- Σ5 (210)[001] symmetric tilt coincidence-site-lattice boundary in CsCl-type NiAl with S occupying the Al site, one impurity atom per 0.73 nm²: DFT (r2SCAN) (remark: not checked against measurements) solute segregation energy to the energetically preferred site from a substitutional site in bulk NiAl (negative if bound) -1.90 eV